Task: estimate the HSE06 on r²SCAN geometries result for an excess Co atom in non-crystalline ZrSiO4 (averaged over the lowest-energy site in each cell) (remark: not checked against measurements; a learned potential made the glass; charge or spin leaves the guest in some cells).
Answer: transition level ε(0/+) measured from the VBM 4.62 eV

Q: What does DD-r²SCAN give for the complex formed by an Al vacancy and Ca substituting for Al in w-aluminium nitride (M_tot = 2 μ_B at q = -2, M_tot = 1 μ_B at q = -3, metastable state at q = -2) (remark: the pair isn't bound at some charges)?
A: The transition level ε(3-/2-) measured from the VBM is 3.18 eV and the transition level ε(3-/2-) measured down from the CBM is 3.47 eV.

Task: estimate the HSE result for the complex formed by a substitutional Zn impurity and a substitutional Sn impurity in diamond cubic elemental silicon (Fd-3m) (total spin moment of 0 μB in the 0 charge state and 1 μB in the -1 charge state).
Answer: transition level ε(-/0) measured from the VBM 0.46 eV and transition level ε(-/0) measured down from the CBM 0.68 eV

Q: What does G0W0 from r²SCAN + r²SCAN relaxation energies give for Zr on La's site in rhombohedral LaAlO3 (R-3c) (remark: less sure for a partly filled d or f shell; r2SCAN misplaces the host's 4f levels; a charge may not be stable; the host's gap may be too narrow; a doubtful quasiparticle; not converged with the cell's size; not checked against measurements)?
A: The transition level ε(-/0) measured from the VBM is 5.72 eV.

Task: estimate the DD-r²SCAN result for the complex formed by an In vacancy and F substituting for O in bixbyite diindium trioxide (Ia-3) (on In bonded to 6 O at 2.19 Å on average, magnetization 2 μB per cell at charge +2 and 1 μB per cell at charge +1) (remark: the same atoms are lower as another defect).
Answer: transition level ε(+/2+) measured from the VBM 1.17 eV and transition level ε(+/2+) measured down from the CBM 2.35 eV

Q: What does HSE give for Pt substituting for Ce in ceria (ceric oxide) (remark: spin-orbit coupling matters here, and is left out; less sure for a partly filled d or f shell; r2SCAN misplaces the host's 4f levels; the host's gap may be too narrow)?
A: The transition level ε(0/2+) measured from the VBM is 1.56 eV, the transition level ε(0/2+) measured down from the CBM is 2.06 eV, the transition level ε(2-/0) measured from the VBM is 2.00 eV and the transition level ε(2-/0) measured down from the CBM is 1.63 eV.

Q: What does HSE06 + a hydrogenic model with r²SCAN's band mass give for Be substituting for Ga in cubic gallium monophosphide (remark: not checked against measurements)?
A: The transition level ε(-/0) measured from the VBM is 0.06 eV and the transition level ε(-/0) measured down from the CBM is 2.20 eV.
Measurements on GaP (F-43m) find a defect level above the valence band of 57 meV (for Be, acceptor, Ga site, low concentration) and a defect level above the valence band of 0.056 eV (for Be, acceptor).

Q: What does DD-RSH-CAM give for Sr on Hf's site in HfZrO4 (P-1) (an ordered alloy)?
A: The transition level ε(0/+) measured from the VBM is 1.43 eV, the transition level ε(0/+) measured down from the CBM is 5.10 eV, the transition level ε(2-/0) measured from the VBM is 1.98 eV and the transition level ε(2-/0) measured down from the CBM is 4.55 eV.

Q: What does HISS give for a W interstitial in baddeleyite-type hafnium(IV) oxide (total spin moment of 1 μB in the -1 charge state and 0 μB in the -2 charge state) (remark: this method missed its lab check)?
A: The transition level ε(2-/-) measured from the VBM is 5.89 eV and the transition level ε(2-/-) measured down from the CBM is 0.69 eV.

Task: estimate the G0W0 from r²SCAN + r²SCAN+rVV10 relaxation energies result for Si substituting for Mg in cubic Mg3CdTe4 (P-43m) (chemically ordered alloy) (remark: spin-orbit coupling matters here, and is left out; a charge may not be stable; the host's gap may be too narrow; not converged with the cell's size; not checked against measurements).
Answer: transition level ε(-/0) measured from the VBM 3.21 eV

Q: What does HSE06 on r²SCAN geometries give for an extra yttrium atom in H-free silicon oxycarbide glass containing 9% C (averaged over the lowest-energy site in each cell) (remark: not checked against measurements; the glass is a bond-switching model; a charge between them is left out, as it didn't stay on the guest)?
A: The transition level ε(+/3+) measured from the VBM is 2.41 eV.

Q: What does HSEsol give for the complex formed by a Zn interstitial and N substituting for O in wurtzite zinc monoxide (P6_3mc) (charge-state-specific ground-state geometry) (remark: not checked against measurements)?
A: The transition level ε(+/2+) measured from the VBM is 0.05 eV, the pressure dependence of the (+2/+1) level above E_V, d(E_T − E_V)/dP is -19 meV/GPa and the linear pressure coefficient of E_CBM − ε(+2/+1) is 33 meV/GPa.

Q: What does HSE give for Sn substituting for As in cubic Ga7AlAs8 (F-43m) (ordered-alloy host, Wyckoff position 16e, coordinated by 4 Ga atoms (mean bond length 2.46 Å)) (remark: spin-orbit coupling matters here, and is left out; may be too deep; not checked against measurements)?
A: The transition level ε(-/0) measured from the VBM is 0.42 eV and the transition level ε(-/0) measured down from the CBM is 1.07 eV.

Task: estimate the HSE result for the complex formed by a Si vacancy and Ga substituting for Si in 4H-carborundum (P6_3mc) (hexagonal–hexagonal Si site pair, spin magnetic moment 1 μB at charge 0 and 2 μB at charge -1, in a higher-lying local minimum at charge -1) (remark: the same atoms are lower as another defect; may be a broken-symmetry spin state; the spin is unsure; the pair isn't bound at some charges).
Answer: transition level ε(-/0) measured from the VBM 0.74 eV and transition level ε(-/0) measured down from the CBM 2.40 eV

Q: What does r²SCAN+rVV10 give for Si on S's site in free-standing monolayer 1T-ZrS2 (remark: depends on the cell's size; such values missed their lab check)?
A: The transition level ε(0/+) measured from the VBM is 1.36 eV, the transition level ε(0/+) measured down from the CBM is 0.17 eV and the CTL (+1/0) w.r.t. vacuum is -5.44 eV.

Q: What does HSE give for the Ni_Mo-V_S defect pair in a free-standing 2H-MoS2 monolayer (remark: such values missed their lab check)?
A: The transition level ε(0/+) measured from the VBM is 0.35 eV, the transition level ε(0/+) measured down from the CBM is 1.87 eV, the CTL (+1/0) w.r.t. vacuum is -6.02 eV, the transition level ε(-/0) measured from the VBM is 1.57 eV, the transition level ε(-/0) measured down from the CBM is 0.65 eV and the CTL (0/-1) w.r.t. vacuum is -4.80 eV.

Task: estimate the G0W0 from r²SCAN + r²SCAN relaxation energies result for Bi substituting for Y in trigonal yttrium oxide fluoride (remark: spin-orbit coupling matters here, and is left out; the host's gap may be too narrow; not converged with the cell's size; not checked against measurements).
Answer: transition level ε(0/+) measured from the VBM 1.47 eV

Q: What does r²SCAN with HSE06 band edges + a polaron self-interaction correction give for P substituting for S in zincblende zinc monosulfide (remark: may be too deep; the host's gap may be too narrow; this method missed its lab check)?
A: The transition level ε(-/0) measured from the VBM is 1.13 eV and the transition level ε(-/0) measured down from the CBM is 2.24 eV.
Measurements on ZnS (phase not stated) find a defect level above the valence band of 550 meV, or 0.55 eV (for P, acceptor).

Task: estimate the r²SCAN with HSE06 band edges result for a Pt interstitial in wurtzite beryllium monoxide (P6_3mc) (remark: a lower state may be missing; spin-orbit coupling matters here, and is left out; less sure for a partly filled d or f shell; an unsure finite-size correction; the host's gap may be too narrow).
Answer: transition level ε(3+/4+) measured from the VBM 2.00 eV, transition level ε(3+/4+) measured down from the CBM 7.56 eV, transition level ε(2+/3+) measured from the VBM 2.27 eV, transition level ε(2+/3+) measured down from the CBM 7.29 eV, transition level ε(+/2+) measured from the VBM 2.77 eV and transition level ε(+/2+) measured down from the CBM 6.80 eV

Q: What does HISS give for Be on C's site next to interstitial H in C (Fd-3m) (net spin 1 μB at charge 0 and 0 μB at charge -1) (remark: this method missed its lab check)?
A: The transition level ε(-/0) measured from the VBM is 1.04 eV and the transition level ε(-/0) measured down from the CBM is 4.98 eV.

Q: What does DD-RSH-CAM give for an Au interstitial in stibnite diantimony trisulfide (Pnma) (remark: a lower state may be missing; spin-orbit coupling matters here, and is left out; less sure for a partly filled d or f shell; a charge may not be stable; this method missed its lab check)?
A: The transition level ε(+/3+) measured from the VBM is 0.14 eV and the transition level ε(+/3+) measured down from the CBM is 1.67 eV.

Task: estimate the HISS result for the complex formed by Mg substituting for Ga and Li substituting for Ga in wurtzite gallium mononitride (P6_3mc) (M_tot = 1 μ_B at q = 0, M_tot = 2 μ_B at q = -1, metastable state at q = -1) (remark: this method missed its lab check).
Answer: transition level ε(-/0) measured from the VBM 3.21 eV and transition level ε(-/0) measured down from the CBM 0.84 eV

Task: estimate the HSE result for P substituting for Zn in cubic MgZn7Se8 (F-43m) (ordered-alloy host, Wyckoff position 24g, coordinated by 4 Se atoms (mean bond length 2.46 Å)) (remark: a charge may not be stable; the host's gap may be too narrow).
Answer: transition level ε(2+/3+) measured from the VBM 0.33 eV, transition level ε(2+/3+) measured down from the CBM 2.17 eV, transition level ε(+/2+) measured from the VBM 0.44 eV and transition level ε(+/2+) measured down from the CBM 2.05 eV

Q: What does HISS give for C on Si's site next to a vacancy of O in alpha-quartz SiO2 (P3221) (net spin 0 μB at charge -2 and 1 μB at charge -3, in a metastable form at charge -2) (remark: it has rearranged away from the named sites; an unsure charge correction; this method missed its lab check)?
A: The transition level ε(3-/2-) measured from the VBM is 8.33 eV and the transition level ε(3-/2-) measured down from the CBM is 0.64 eV.